Computed values

Pd2LaBaAs2 [No. 164] / HSE06 (remark: doubtful: it includes the strain energy of another functional's geometry) / E_f: -1.33 eV/atom